According to r²SCAN ΔSCF, a Ga atom (with a share of the trapped electrons; neighbours O at 1.88, 1.94 and 1.95 Å; nearest metal In at 2.73 Å; 1.62 Å from the defect) at an O vacancy holding one H (charge -1; as H on metal; the missing O was bonded to 2 In and 1 Ga; nearest metals Ga at 1.6 Å, In at 1.9 Å, In at 2.4 Å, In at 3.1 Å and Ga at 3.1 Å) in amorphous In-Ga mixed oxide with a molar In-to-Ga ratio of 2:1 (remark: not checked against measurements; a learned potential made the glass; metals trap two of the electrons, and in HSE06 such forms are almost never as stable as charge +1; without the cell's charged background, about 0.2 eV higher per unit of positive charge) has a Ga 2p binding energy relative to the average for gallium in the defect-free film of -0.51 eV.

At the LAK ΔSCF on r²SCAN geometries level, a Ga atom (with a share of the trapped electrons; neighbours O at 1.87, 1.92 and 1.98 Å; nearest metal Ga at 2.56 Å; 1.45 Å from the defect) at an O vacancy (charge 0; the missing O was bonded to 2 Ga and 1 Zn; nearest metals Ga at 1.4 Å, Ga at 1.6 Å, Zn at 2.4 Å, Ga at 3.1 Å and Ga at 3.3 Å) in amorphous Ga-Zn mixed oxide with a molar Ga-to-Zn ratio of 2:1 (remark: not checked against measurements; a learned potential made the glass) shows a Ga 2p binding energy relative to the average for gallium in the defect-free film of -0.11 eV.

At the r²SCAN ΔSCF level, a Ga atom (neighbours O at 1.83, 1.85, 1.85 and 1.88 Å; nearest metal In at 3.28 Å) in amorphous InGaZnO_x (In/Ga/Zn molar ratio 3/2/1) (sample 5, generated by quenching, no defect introduced) (remark: not checked against measurements; a learned potential made the glass) shows a Ga 2p binding energy relative to the average for gallium in the defect-free film of 0.02 eV.

At the LAK ΔSCF on r²SCAN geometries level, a Ga atom (with a share of the trapped electrons; neighbours O at 1.84, 1.85 and 2.04 Å; nearest metal In at 2.71 Å; 2.52 Å from the defect) at interstitial H (charge -1; as a hydroxyl; nearest metals Ga at 2.4 Å, Ga at 2.5 Å, In at 3.1 Å, Ga at 3.3 Å and Ga at 3.3 Å) in amorphous InGaZnO_x (In/Ga/Zn molar ratio 1/2/1) (remark: not checked against measurements; a learned potential made the glass; metals trap two of the electrons, and in HSE06 such forms are almost never as stable as charge +1; includes a lasting rearrangement of the glass; without the cell's charged background, about 0.2 eV higher per unit of positive charge) shows a Ga 2p binding energy relative to the average for gallium in the defect-free film of -0.50 eV.

At the PBEsol ΔSCF on HSE06 geometries level, a Ga atom (bonded to 3 N at 1.94 Å; 2.0 Å from the defect's centre; 6.1 Å into the Al0.25Ga0.75N from the interface at the N face (000-1) of GaN) at an N vacancy (charge +1; 6.1 Å into the Al0.25Ga0.75N from the interface at the Ga face (0001) of GaN) in a stack of pseudomorphic Al0.25Ga0.75N on GaN(0001) (remark: atoms' shifts narrowly missed their lab check; one small model of the interface; the alloy is an ordered stand-in; includes this model's interface dipole) shows a Ga 2p BE shift (reference: mean line position inside defect-free GaN) of 0.57 eV, an initial-state Ga 2p CLS vs. the mean line of the defect-free GaN interior of 0.93 eV and a screening contribution to the Ga 2p core-level shift, referenced to the average inside the GaN without the defect of -0.36 eV.

According to r²SCAN ΔSCF, a Ga atom (with a share of the trapped electrons; neighbours O at 1.90, 1.93 and 1.95 Å; nearest metal Ga at 2.41 Å; 3.92 Å from the defect) at interstitial H (charge -1; as a hydroxyl; nearest metals Zn at 2.5 Å, Ga at 2.5 Å, Ga at 2.6 Å, Ga at 2.6 Å and Ga at 2.8 Å) in amorphous Ga-Zn mixed oxide with a molar Ga-to-Zn ratio of 5:1 (remark: not checked against measurements; a learned potential made the glass; metals trap two of the electrons; without the cell's charged background, about 0.2 eV higher per unit of positive charge) has a Ga 2p binding energy relative to the average for gallium in the defect-free film of -0.32 eV.

According to HSE06 ΔSCF on r²SCAN geometries, a Ga atom (neighbours O at 1.87, 1.93, 1.93, 1.95 and 1.97 Å; nearest metal Ga at 2.86 Å) in Ga$_2$O$_3$ in the amorphous state (sample 8, generated by quenching, no defect introduced) (remark: not checked against measurements; a learned potential made the glass) has a Ga 2p binding energy relative to the average for gallium in the defect-free film of -0.12 eV.

According to HSE06 ΔSCF on r²SCAN geometries, a metal with a share of the trapped electrons at an O vacancy (charge 0) in amorphous In-Ga mixed oxide with a molar In-to-Ga ratio of 1:5 (remark: not checked against measurements; a learned potential made the glass; some sites include a lasting rearrangement of the glass) has a mean shift in Ga 2p core-electron binding energy (ΔCEBE) across 50 sites where the atom is gallium, measured from that element's average in the defect-free film of -0.48 eV, a minimum Ga 2p core-level binding-energy shift over 50 Ga sites (relative to the Ga mean in the defect-free film) of -1.45 eV, a maximum ΔE$_B$(Ga 2p) over 50 Ga-occupied sites, referenced to the mean for Ga in the defect-free film of 0.04 eV, a Ga 2p binding energy shift scatter (1σ, 50 sites where the selected atom is Ga) of 0.32 eV, a Ga 2p ⟨ΔE$_b$⟩ over the 40 sites with bonds to 3 O (zero at the mean Ga binding energy of the film without defects) of -0.49 eV and a Ga 2p ⟨ΔE$_b$⟩ over the 10 sites with bonds to 4 O (zero at the mean Ga binding energy of the film without defects) of -0.43 eV.

At the PBEsol ΔSCF on HSE06 geometries level, a Ga atom (bonded to 1 F at 1.84 Å and 3 N at 1.92 to 1.94 Å; bonded to the added F; 1.0 Å into the GaN from the interface at the Ga face (0001) of GaN) at a Ga dangling bond (backed by three N) with added F (charge 0; 0.2 Å into the GaN from the interface at the Ga face (0001) of GaN) in a stack of Al2SiO5 on GaN(0001) (remark: atoms' shifts narrowly missed their lab check; one small model of the interface) shows an E$_B$(Ga 2p, with defect) − E$_B$(Ga 2p, same atom without defect) of 0.69 eV, a contribution of initial-state effects to the gallium 2p XPS shift compared with the same atom without the defect of 0.35 eV and a final-state relaxation contribution to the Ga 2p BE shift vs. the same atom with no defect of 0.34 eV.

According to r²SCAN ΔSCF, a Ga atom (neighbours O at 1.82, 1.91, 1.94 and 2.03 Å; H at 1.62 Å; nearest metal Ga at 2.99 Å; 1.62 Å from the defect) at interstitial H (charge -1; as H on metal; nearest metals Ga at 1.6 Å, In at 2.0 Å, Ga at 2.7 Å, In at 2.7 Å and Ga at 3.3 Å) in amorphous In-Ga mixed oxide with a molar In-to-Ga ratio of 1:1 (remark: not checked against measurements; a learned potential made the glass; usually not the lowest form at this charge; without the cell's charged background, about 0.2 eV higher per unit of positive charge) has a Ga 2p binding energy relative to the average for gallium in the defect-free film of -0.34 eV.

At the PBEsol ΔSCF on HSE06 geometries level, a Ga atom (bonded to 1 Ga at 2.37 Å and 3 As at 2.48 to 2.50 Å; bonded to the added Ga; 6.3 Å into the Al0.25Ga0.75As from the interface) at Ga on As's site (charge -2; 5.0 Å into the Al0.25Ga0.75As from the interface) in a stack of pseudomorphic Al0.25Ga0.75As on GaAs(001) (remark: atoms' shifts narrowly missed their lab check; one small model of the interface; the alloy is an ordered stand-in) shows an E$_B$(Ga 2p, with defect) − E$_B$(Ga 2p, same atom without defect) of -1.06 eV, a contribution of initial-state effects to the gallium 2p XPS shift compared with the same atom without the defect of -1.00 eV and a final-state relaxation contribution to the Ga 2p BE shift vs. the same atom with no defect of -0.06 eV.

At the HSE06 ΔSCF on r²SCAN geometries level, a Ga atom (neighbours O at 1.87, 1.88, 1.91, 1.94 and 2.30 Å; nearest metal Zn at 2.98 Å; 2.84 Å from the defect) at interstitial H (charge +1; as a hydroxyl; nearest metals Ga at 2.3 Å, In at 2.5 Å, In at 2.5 Å, Ga at 2.6 Å and Ga at 2.8 Å) in amorphous InGaZnO_x (In/Ga/Zn molar ratio 1/4/1) (remark: not checked against measurements; a learned potential made the glass; without the cell's charged background, about 0.2 eV higher per unit of positive charge) shows a Ga 2p binding energy relative to the average for gallium in the defect-free film of 0.49 eV.

At the PBEsol ΔSCF on r²SCAN geometries level, Se on As's site next to a vacancy of Ga in zinc-blende GaAs (space group F-43m) (charge -2, atom: Ga with 3 As at 2.45 to 2.46 Å and 1 Se at 2.48 Å, 2.5 Å from the defect) (remark: such values missed their lab check, which had only other elements; one k-point can split like atoms by about 0.3 eV) shows a Ga 2p core-level binding energy shift from the defect-free crystal of -0.19 eV.

According to LAK ΔSCF on r²SCAN geometries, a Ga atom (neighbours O at 1.79, 1.83, 1.84 and 1.89 Å; nearest metal Ga at 2.96 Å) in amorphous In-Ga mixed oxide with a molar In-to-Ga ratio of 1:2 (sample 7, generated by quenching, no defect introduced) (remark: not checked against measurements; a learned potential made the glass) has a Ga 2p binding energy relative to the average for gallium in the defect-free film of -0.36 eV.

According to r²SCAN ΔSCF, a Ga atom (neighbours O at 1.82, 1.84 and 1.86 Å; H at 1.68 Å; nearest metal Zn at 2.77 Å; 1.68 Å from the defect) at an O vacancy with one H 4.0 Å away (charge -1; as H on metal; the missing O was bonded to 1 Ga and 2 Zn; the metals nearest to the vacant site are Zn at 1.4 Å, Zn at 1.7 Å, Ga at 2.1 Å, Ga at 3.1 Å and Zn at 3.2 Å) in amorphous Ga-Zn mixed oxide with a molar Ga-to-Zn ratio of 1:2 (remark: not checked against measurements; a learned potential made the glass; metals trap two of the electrons, and in HSE06 such forms are almost never as stable as charge +1; without the cell's charged background, about 0.2 eV higher per unit of positive charge) has a Ga 2p binding energy relative to the average for gallium in the defect-free film of 0.06 eV.

At the r²SCAN ΔSCF level, a Ga atom (neighbours O at 1.84, 1.90, 2.01, 2.03 and 2.03 Å; nearest metal Zn at 2.81 Å) in amorphous In-Ga-Zn oxide (In:Ga:Zn = 4:1:1) (defect-free, quenched sample 6) (remark: not checked against measurements; a learned potential made the glass) shows a Ga 2p binding energy relative to the average for gallium in the defect-free film of 0.08 eV.

According to LAK ΔSCF on r²SCAN geometries, a Ga atom (neighbours O at 1.82, 1.84, 1.86 and 1.87 Å; nearest metal Zn at 2.87 Å) in amorphous Ga-Zn mixed oxide with a molar Ga-to-Zn ratio of 1:5 (sample 7, generated by quenching, no defect introduced) (remark: not checked against measurements; a learned potential made the glass) has a Ga 2p binding energy relative to the average for gallium in the defect-free film of 0.16 eV.

At the HSE06 ΔSCF level, a Ga atom (bonded to 4 O at 1.81 to 2.05 Å and 1 Cl at 2.39 Å; bonded to the added Cl; 2.4 Å into the amorphous InGaZnO4 from the interface) at an O vacancy with added Cl (charge +1; 3.3 Å into the amorphous InGaZnO4 from the interface) in a stack of amorphous SiO2 on amorphous InGaZnO4 (remark: atoms' shifts narrowly missed their lab check; one small model of the interface; includes a wider rearrangement of the stack) shows an E$_B$(Ga 2p, with defect) − E$_B$(Ga 2p, same atom without defect) of 0.61 eV.

At the HSE06 ΔSCF on r²SCAN geometries level, a Ga atom (neighbours O at 1.83, 1.84, 1.92 and 2.01 Å; H at 1.79 Å; nearest metal Ga at 2.99 Å; 1.79 Å from the defect) at an O vacancy with one H 2.1 Å away (charge -1; as H on metal; the missing O was bonded to 1 In and 3 Zn; the metals nearest to the vacant site are Zn at 1.6 Å, Zn at 1.9 Å, In at 2.0 Å, Zn at 2.7 Å and Zn at 3.3 Å) in amorphous InGaZnO_x (In/Ga/Zn molar ratio 3/1/1) (remark: not checked against measurements; a learned potential made the glass; it may ionize in a larger cell; metals trap two of the electrons, and in HSE06 such forms are almost never as stable as charge +1; without the cell's charged background, about 0.2 eV higher per unit of positive charge) shows a Ga 2p binding energy relative to the average for gallium in the defect-free film of -0.27 eV.

According to HSE06 ΔSCF on r²SCAN geometries, a Ga atom (neighbours O at 1.82, 1.83 and 1.83 Å; H at 1.64 Å; nearest metal Ga at 3.14 Å; 1.64 Å from the defect) at an O vacancy holding two H (charge +2; as one H on metal and a hydroxyl; the missing O was bonded to 1 In and 2 Ga; nearest metals Ga at 1.9 Å, In at 2.1 Å, Ga at 2.5 Å, In at 3.1 Å and Ga at 3.5 Å) in amorphous InGaZnO_x (In/Ga/Zn molar ratio 2/3/1) (remark: not checked against measurements; a learned potential made the glass; without the cell's charged background, about 0.2 eV higher per unit of positive charge) has a Ga 2p binding energy relative to the average for gallium in the defect-free film of 0.05 eV.

At the HSE06 ΔSCF level, a Ga atom (bonded to 3 O at 1.80 to 1.95 Å and 1 N at 1.92 Å; bonded to the added N; 1.9 Å into the amorphous InGa3Zn2O8 from the interface) at an O vacancy with 2 N in place of 2 O beside it (charge +6; 0.5 Å into the amorphous InGa3Zn2O8 from the interface) in a stack of a-HfO$_2$-coated a-InGa$_3$Zn$_2$O$_8$ (remark: atoms' shifts narrowly missed their lab check; one small model of the interface; includes a wider rearrangement of the stack; an unsure alignment; atoms move off their sites; the defect has rebonded away from its first site) shows a Ga 2p binding energy shift relative to the average inside the defect-free amorphous InGa$_3$Zn$_2$O$_8$ of 0.58 eV.

According to r²SCAN ΔSCF, the nearest metal to an H on metal at interstitial H (charge -1) in InGaZnO$_4$ in the amorphous state (remark: not checked against measurements; a learned potential made the glass; without the cell's charged background, about 0.2 eV higher per unit of positive charge; some sites aren't minima in HSE06; some sites include a lasting rearrangement of the glass; most sites probably have a lower form) has a mean shift in Ga 2p core-electron binding energy (ΔCEBE) across 18 sites where the atom is gallium, measured from that element's average in the defect-free film of -0.17 eV, a minimum Ga 2p core-level binding-energy shift over 18 Ga sites (relative to the Ga mean in the defect-free film) of -0.47 eV, a maximum ΔE$_B$(Ga 2p) over 18 Ga-occupied sites, referenced to the mean for Ga in the defect-free film of 0.47 eV and an average Ga 2p binding energy of the 8 sites bonded to 4 O and 1 H minus the average for Ga in the defect-free film of -0.21 eV.

At the r²SCAN ΔSCF level, the $\mathrm{Ga_{Hf}}$-$\mathrm{Ta_{Hf}}$ complex in ordered Hf$_{0.5}$Zr$_{0.5}$O$_2$ (space group Pc) (polar orthorhombic phase, Hf and Zr in alternate (001) planes, charge 0, atom: Ga with 6 O at 1.94 to 2.26 Å, part of the defect) (remark: such values missed their lab check, which had only other elements) shows a ΔE$_B$(Ga 2p) relative to Ga_Hf (q = -1) of 0.07 eV, an initial-state term of ΔE$_B$(Ga 2p) (reference: Ga on the Hf site, defect charge -1) of 0.07 eV and a final-state contribution to the Ga 2p core-level shift relative to Ga on the Hf site in charge state -1 of 0.00 eV.

At the LAK ΔSCF on r²SCAN geometries level, a Ga atom (with a share of the trapped electrons; neighbours O at 1.84, 1.85 and 1.86 Å; nearest metal Ga at 2.43 Å; 1.61 Å from the defect) at an O vacancy (charge 0; the missing O was bonded to 2 Ga and 1 Zn; nearest metals Ga at 1.5 Å, Ga at 1.6 Å, Zn at 2.4 Å, Ga at 3.3 Å and Zn at 3.5 Å) in amorphous In-Ga-Zn oxide (In:Ga:Zn = 1:3:6) (remark: not checked against measurements; a learned potential made the glass) shows a Ga 2p binding energy relative to the average for gallium in the defect-free film of -0.65 eV.

At the HSE06 ΔSCF on r²SCAN geometries level, a metal with a share of the trapped electrons at interstitial H (charge -1; with two electrons trapped on metals) in amorphous Ga-Zn mixed oxide with a molar Ga-to-Zn ratio of 1:1 (remark: not checked against measurements; a learned potential made the glass; without the cell's charged background, about 0.2 eV higher per unit of positive charge; some sites may ionize in a larger cell; most sites include a lasting rearrangement of the glass) shows a mean shift in Ga 2p core-electron binding energy (ΔCEBE) across 38 sites where the atom is gallium, measured from that element's average in the defect-free film of -0.58 eV, a minimum Ga 2p core-level binding-energy shift over 38 Ga sites (relative to the Ga mean in the defect-free film) of -1.17 eV, a maximum ΔE$_B$(Ga 2p) over 38 Ga-occupied sites, referenced to the mean for Ga in the defect-free film of 0.05 eV, a mean shift in Zn 2p core-electron binding energy (ΔCEBE) across 27 sites where the atom is zinc, measured from that element's average in the defect-free film of -0.16 eV, a minimum Zn 2p core-level binding-energy shift over 27 Zn sites (relative to the Zn mean in the defect-free film) of -0.79 eV and a maximum ΔE$_B$(Zn 2p) over 27 Zn-occupied sites, referenced to the mean for Zn in the defect-free film of 0.65 eV.

According to PBEsol ΔSCF on HSE06 geometries, a Ga atom (bonded to 3 N at 2.01 to 2.03 Å; 0.0 Å from the defect's centre; 0.5 Å into the Al0.25Ga0.75N from the interface at the metal face (0001) of Al0.25Ga0.75N) at a Ga dangling bond (backed by three N) (charge 0; spin moment 1 μB; 0.5 Å into the Al0.25Ga0.75N from the interface at the metal face (0001) of Al0.25Ga0.75N) in a stack of SiO$_2$/Al$_{0.25}$Ga$_{0.75}$N (polar faces) (remark: atoms' shifts narrowly missed their lab check; one small model of the interface; the mean of any spin-split line) has an E$_B$(Ga 2p, with defect) − E$_B$(Ga 2p, same atom without defect) of 0.09 eV.

According to r²SCAN ΔSCF on HSE06 geometries, a Ga atom (bonded to 1 O at 1.79 Å and 2 N at 1.84 to 1.85 Å; bonded to the added O; 0.9 Å into the GaN from the interface at the Ga face (0001) of GaN) at a Ga dangling bond (backed by three N) with added O (charge +1; 0.3 Å into the GaN from the interface at the Ga face (0001) of GaN) in a stack of SiO$_2$/GaN (polar faces) (remark: atoms' shifts narrowly missed their lab check; one small model of the interface) has an E$_B$(Ga 2p, with defect) − E$_B$(Ga 2p, same atom without defect) of 1.66 eV.

At the HSE06 ΔSCF level, a Ga atom (bonded to 3 N at 2.01 to 2.03 Å; 1.8 Å from the defect's centre; 5.8 Å into the Al0.25Ga0.75N from the interface at the metal face (0001) of Al0.25Ga0.75N) at an N vacancy (charge 0; spin moment 1 μB; 5.8 Å into the Al0.25Ga0.75N from the interface at the N face (000-1) of Al0.25Ga0.75N) in a stack of Si$_3$N$_4$/Al$_{0.25}$Ga$_{0.75}$N (polar faces) (remark: atoms' shifts narrowly missed their lab check; one small model of the interface; the mean of any spin-split line) shows an E$_B$(Ga 2p, with defect) − E$_B$(Ga 2p, same atom without defect) of -0.76 eV.

At the HSE06 ΔSCF on r²SCAN geometries level, the $\mathrm{B_{C}}$-$\mathrm{Ga_{Si}}$ complex in 4H-carborundum (4H polytype, charge 0, on the C site with 4 Si at 1.89 Å and the Si site with 4 C at 1.89 to 1.90 Å, atom: Ga with 3 C at 1.96 Å and 1 B at 2.30 Å, part of the defect) (remark: such values missed their lab check, which had only other elements) shows a ΔE$_B$(Ga 2p) relative to Ga_Si (q = -1) of 1.21 eV.

According to r²SCAN ΔSCF on HSE06 geometries, a Ga atom (bonded to 3 O at 1.79 to 1.83 Å and 1 F at 1.91 Å; bonded to the added F; 0.4 Å into the amorphous InGaZnO4 from the interface) at an O vacancy with added F (charge +1; 0.9 Å into the amorphous Al2O3 from the interface) in a stack of amorphous Al2O3 on amorphous InGaZnO4 (remark: atoms' shifts narrowly missed their lab check; one small model of the interface; includes a wider rearrangement of the stack; atoms move off their sites) has an E$_B$(Ga 2p, with defect) − E$_B$(Ga 2p, same atom without defect) of 0.53 eV.

According to r²SCAN ΔSCF on HSE06 geometries, a Ga atom (bonded to 4 O at 1.91 to 2.08 Å and 1 N at 2.04 Å; bonded to the added N; 1.0 Å into the amorphous In3GaZn2O8 from the interface) at an O vacancy with added N (charge +1; 0.1 Å into the amorphous In3GaZn2O8 from the interface) in a stack of amorphous Al2O3 on amorphous In3GaZn2O8 (remark: atoms' shifts narrowly missed their lab check; one small model of the interface) has an E$_B$(Ga 2p, with defect) − E$_B$(Ga 2p, same atom without defect) of 0.17 eV.

At the r²SCAN ΔSCF on HSE06 geometries level, a Ga atom (bonded to 4 O at 1.85 to 1.87 Å; 3.8 Å from the defect's centre; 1.8 Å into the amorphous InGaZn4O7 from the interface) at an O vacancy with added 2 H (charge +4; 2.0 Å into the amorphous InGaZn4O7 from the interface) in a stack of a-HfO$_2$-coated a-InGaZn$_4$O$_7$ (remark: atoms' shifts narrowly missed their lab check; one small model of the interface; includes a wider rearrangement of the stack; the passivant doesn't stay bonded at the defect) shows an E$_B$(Ga 2p, with defect) − E$_B$(Ga 2p, same atom without defect) of 1.00 eV.